Calculated properties

HCl adsorbed on Si(110), with one H on each top Si atom, coverage 0.80 per nm², intact by rev-vdW-DF2//r2SCAN+rVV10 (remark: not checked against measurements) -> adsorption energy (negative if bound) -0.14 eV
HNMe2 adsorbed on bare monoclinic HfO2(-111), coverage 0.76 per nm², intact by RPBE-D3//r2SCAN+rVV10 -> adsorption energy (negative if bound) -1.46 eV
benzene adsorbed on amorphous SiO2 with 2.1 OSiMe3 and 2.1 OH per nm², coverage 0.69 per nm², intact by RPBE-D3//r2SCAN+rVV10 (remark: not checked against measurements; one small patch, and a learned potential made the glass; the surface is metastable, as it has a lower form) -> adsorption energy (negative if bound) -0.43 eV
AlHMe2 adsorbed on Ru(0001), with a quarter layer of O in hcp hollows (2×2), adsorbed as the whole molecule, 0.99 per square nanometre by r2SCAN+rVV10 (remark: not checked against measurements; partly dissociated, with a bond stretched by over 18%; counts from the monomer, though the vapour can be largely dimers; at best metastable, as a reacted form is lower in r2SCAN+rVV10) -> adsorption energy (negative if bound) -2.85 eV
PMe3 adsorbed on hydroxylated α-Al2O3(0001), with 15.3 bridging OH per nm², adsorbed as the whole molecule, 0.73 per square nanometre by r2SCAN+rVV10 (remark: not checked against measurements) -> adsorption energy (negative if bound) -0.63 eV
DEZ adsorbed on the clean Cu(111) surface, adsorbed as the whole molecule, 0.67 per square nanometre by r2SCAN+rVV10 (remark: this method missed its lab check; at best metastable, as a reacted form is lower in r2SCAN+rVV10) -> adsorption energy (negative if bound) -1.19 eV
AlMe2Cl adsorbed on β-Si3N4(0001) with 6.0 Si-H and 6.0 NH per nm², adsorbed as the whole molecule, 0.67 per square nanometre by ωB97M-V//r2SCAN+rVV10 (remark: not checked against measurements; counts from the monomer, though the vapour can be largely dimers) -> adsorption energy (negative if bound) -1.21 eV
MoO2Br2 adsorbed on Mo(110) already carrying 10.7 O adatoms per square nanometre, surface cell area 1.12 nm² by optB88-vdW//rev-vdW-DF2 (remark: the same calculation in rev-vdW-DF2 missed its lab check on clean surfaces; the layer rearranges into a higher form than its reference, and a lower one may exist; it may split as it lands; the layer has a lower arrangement that the search missed) -> adsorption energy E_ads (negative = bound) -2.87 eV, ΔΔE_ads vs. clean surface (positive = weaker binding) 2.51 eV
Mo(NMe2)4 adsorbed on TiN(111), with a full layer of NH in the places of the next N, adsorbed as the whole molecule, 1.08 per square nanometre by vdW-DF2 (remark: not checked against measurements; an idealized termination) -> adsorption energy (negative if bound) -0.67 eV
InMe3 adsorbed on a free monolayer of WSe2, adsorbed as the whole molecule, 0.66 per square nanometre by HSE06-D3//r2SCAN+rVV10 (remark: not checked against measurements) -> adsorption energy (negative if bound) -0.88 eV
atomic Cl adsorbed on fluorinated anatase TiO2(101), with 5.2 terminal F and 5.2 bridging F per nm², 0.86/nm² coverage by rev-vdW-DF2//r2SCAN+rVV10 (remark: not checked against measurements) -> adsorption energy (negative if bound) -0.15 eV, adsorption energy using one-half the total energy of free Cl2 as the zero 1.27 eV